amorphous HfF4, reaction Hf* + 4 F* + 4 C2H6(g) → Hf vacancy + Hf(C2H5)4(g) + 4 HF(g) at a top Hf atom (originally bonded to 6 F), 1.39 nm² cell; RPBE//r2SCAN+rVV10 (remark: r2SCAN+rVV10 missed its lab check on which materials etch; one site of one small amorphous model); energy change of the overall reaction per etched atom 10.85 eV
polar o-phase (Pca21) HfO$_2$ (111) film with 6 layers of metal ions and vacuum on both sides, polar axis c, 1×2 cell, with 2 × (OH⁻ added on the positive face and H⁺ added on the negative face), doped with 1 Si for Hf per 90 Å² cell, dopants in the outermost cation layer at the polarization's positive face; PBEsol on r2SCAN+rVV10 geometries (remark: the same calculation in r2SCAN+rVV10 missed its lab check); energy of segregation from the middle of the slab (negative if exothermic) -1.570 eV per Si
the product complex of the gas-phase ligand exchange GaHF2 + SiH4 → GaH2F + SiH3F, singlet; ωB97M-V//ωB97X-D3(BJ) (remark: not checked against measurements); relative enthalpy at 298 K (vs. separated reactants) -77.9 kJ mol⁻¹
loss of one H atom from adsorbed Ir(CH$_2$CHCH$_2$)(CO)$_3$ to the Ir(111) surface, leaving Ir(CH$_2$CHCH)(CO)$_3$* and H*, at a CH$_2$CHCH$_2$ precoverage of 3.1 per nm², 1.61 nm² cell; harmonic transition-state theory on r2SCAN+rVV10//rev-vdW-DF2 (remark: the same calculation in rev-vdW-DF2 missed its lab check on clean surfaces' barriers; a bond is so stretched that an adsorbate may be little more than its pieces; a ligand is bound by another atom than usual; the barrier may be far too high, as the path may not begin at the reactant's lowest pose; may be too fast, as any rise to the separated fragments isn't counted); log₁₀ of the forward rate constant k$_f$ (s⁻¹) at 200 °C 7.1; log₁₀ of the forward rate constant k$_f$ (s⁻¹) at 300 °C 8.3; log₁₀ of the forward rate constant k$_f$ (s⁻¹) at 400 °C 9.1
the aqueous cleavage of the Ga-O bond of Ga(OH)2(H2O)-OZn(OH)(H2O)2 (a cluster model of an oxide of In, Ga, Zn or Sn, such as IGZO or ITO) by HF with H3O⁺, 3 further explicit waters, etchant at 1 mol/L, its parts already together, a path on which the metal first binds the new group; ωB97M-V/SMD//B3LYP-D4 (remark: this method missed its lab check; the metal has fewer neighbors than in many solids, so may react far more easily than its film; the metal may hold too few waters; ωB97M-V's barriers on metals are below measured ones; forms with a further bridge, which can be much lower, were left out); gas-phase electronic term ΔE‡_gas of the Gibbs energy of activation at 25 °C 159.6 kJ mol⁻¹; implicit solvation contribution to the free energy barrier at 25 °C -93.6 kJ mol⁻¹; vibrational zero-point term in the activation Gibbs energy at T = 25 °C -17.2 kJ mol⁻¹; thermal contribution to the activation enthalpy (excluding zero-point energy) at 25 °C -4.3 kJ mol⁻¹; activation entropy term −TΔS‡ at 25 °C 9.2 kJ mol⁻¹
NiGe (Pnma), MnP-type structure, axes b < a < c, in shear on (010) along [001], other stresses relaxed; r2SCAN meta-GGA; small-strain shear modulus 82 GPa
the gas-phase dissociative ionization e⁻ + Co(SiH3)(CO)4 → Co(SiH3)(CO)3⁺ (rearranged) + CO + 2 e⁻; B2GP-PLYP-D3(BJ)//ωB97X-D3(BJ) (remark: not checked against measurements; the double hybrid and the other functionals disagree; spin-contaminated); minimum energy thermochemically required for the reaction at 0 K 11.24 eV
amorphous indium gallium zinc oxide with an atomic ratio of In:Ga:Zn = 4:2:3, O atom (bonded to 4 In; 2.92 Å from the defect) at an O vacancy (charge 0; the missing O was bonded to 2 In and 1 Zn; nearest metals In at 1.8 Å, Zn at 2.0 Å, In at 2.1 Å, In at 3.5 Å and Ga at 3.5 Å); HSE06 on r2SCAN geometries (remark: such values missed their lab check; a learned potential made the glass); ¹⁷O quadrupole coupling constant (C_Q) 2.00 MHz
amorphous indium gallium zinc oxide with an atomic ratio of In:Ga:Zn = 3:2:1, In atom (bonded to 5 O; 2.64 Å from the defect) at an O vacancy (charge +2; the missing O was bonded to 4 In; nearest metals In at 2.4 Å, In at 2.4 Å, In at 2.6 Å, In at 2.7 Å and Ga at 3.3 Å); r2SCAN meta-GGA (remark: such values missed their lab check, which had only other elements; a learned potential made the glass; includes a lasting rearrangement of the glass); ¹¹⁵In quadrupole coupling C_Q (eQV_zz/h) 235 MHz; asymmetry parameter of the nuclear quadrupole interaction 0.86
perovskite CaTiO$_3$ where K substitutes for 1 Ca and Nb substitutes for 1 Ti, per 8 formula units, one quasi-random cell, stress-free, space group P1, pseudocubic axes a ≤ b ≤ c; PBEsol on r2SCAN+rVV10 geometries (remark: not checked against measurements); average BEC of Ti along a 7.01 e; ⟨Z*$_{bb}$⟩ of Ti 6.78 e; mean cc component of the Born effective charge tensor of Ti 6.79 e; average BEC of Nb along a 7.84 e; ⟨Z*$_{bb}$⟩ of Nb 7.71 e; mean cc component of the Born effective charge tensor of Nb 7.82 e
p-OSG (SiCOH) with 2 CH3 per 3 Si (cell composition Si$_{27}$C$_{18}$O$_{45}$H$_{54}$), reaction Si-O + CH3OH → Si-OCH3 + H-O of one molecule with one Si-O bond, at one 1.62 Å bond picked as typical, with the attacked Si bonded to 3 O and 1 C, and the leaving O to 2 Si at an angle of 150° to the bond, before the molecule comes; r2SCAN+rVV10 (remark: the glass is a bond-switching model); Bader charge on Si at the site of attack 3.16 e; net Bader charge on the departing O -1.64 e
amorphous SiO2 with 4.1 OH per nm², band of the rock of CH3 bonded to O (mixed with the bend of OH bonded to Si; 7 modes per cell) at the reacting site before the step O-H* + O-Hf(OMe)3* → (O)2Hf(OMe)2* + MeOH (earlier: Hf(OMe)4 monomer binds at O-H and loses OMe as MeOH), 1.5 nm² cell; r2SCAN+rVV10 (remark: one small patch, and a learned potential made the glass); relative contribution of the named vibration to the band 79 %